DFT results

Formula & Symmetry & Functional & Result \\
\hline
monoclinic Sr2ZnSbP & P21/m & r2SCAN+rVV10 & elastic constant (C44) 28.1 GPa; elastic constant (C55) 13.2 GPa; elastic constant (C66) 25.4 GPa; elastic constant (C15) 8.1 GPa; elastic constant (C25) -1.1 GPa; elastic constant (C35) 0.1 GPa \\
monoclinic TaSe3 (tantalum triselenide) & P21/m & r2SCAN+rVV10 & elastic constant (C44) 35.6 GPa; elastic constant (C55) 35.3 GPa; elastic constant (C66) 26.4 GPa; elastic constant (C15) 13.2 GPa; elastic constant (C25) 10.8 GPa; elastic constant (C35) 35.6 GPa \\
orthorhombic NiRh4Ga3 & Pmmm & DFT-r2SCAN & elastic constant (C44) 55.6 GPa; elastic constant (C55) 105 GPa; elastic constant (C66) 113 GPa \\
CuTaSe3 & Pnma & DFT-r2SCAN & elastic constant (C44) 19.6 GPa; elastic constant (C55) 31.8 GPa; elastic constant (C66) 22.4 GPa \\
monoclinic ZrTiIr2Sb2 & Pm & DFT-r2SCAN & elastic constant (C44) 76.1 GPa; elastic constant (C55) 76.9 GPa; elastic constant (C66) 68.5 GPa; elastic constant (C15) 0.1 GPa; elastic constant (C25) -0.1 GPa; elastic constant (C35) -0.2 GPa \\
PtAuGa2 & C2/m & DFT-r2SCAN & elastic constant (C11) 132 GPa; elastic constant (C12) 121 GPa; elastic constant (C13) 80.6 GPa; elastic constant (C22) 126 GPa; elastic constant (C23) 80.2 GPa; elastic constant (C33) 319 GPa \\
hexagonal Ti3Rh3Ge2Si & P-62m & DFT-r2SCAN & elastic constant (C11) 311 GPa; elastic constant (C12) 138 GPa; elastic constant (C13) 154 GPa; elastic constant (C33) 255 GPa; elastic constant (C44) 89.4 GPa \\
Sr2MnGaO5 & Fmmm & r2SCAN+U & elastic constant (C44) 69.7 GPa; elastic constant (C55) 66.5 GPa; elastic constant (C66) 51.9 GPa \\
monoclinic BaMnSe3 & C2/c & r2SCAN+rVV10 & elastic constant (C44) 0.7 GPa; elastic constant (C55) 10.3 GPa; elastic constant (C66) 22.7 GPa; elastic constant (C15) -0.1 GPa; elastic constant (C25) -0.2 GPa; elastic constant (C35) 10.5 GPa \\
Ca2NiGe3 & Fmmm & DFT-r2SCAN & elastic constant (C44) 31.0 GPa; elastic constant (C55) 56.4 GPa; elastic constant (C66) 31.2 GPa \\
orthorhombic Mg2ZnAl & Amm2 & DFT-r2SCAN & elastic constant (C44) 22.5 GPa; elastic constant (C55) 38.5 GPa; elastic constant (C66) 32.4 GPa \\
YRhPdAu & Pmmm & DFT-r2SCAN & elastic constant (C44) 79.3 GPa; elastic constant (C55) 78.0 GPa; elastic constant (C66) 74.7 GPa \\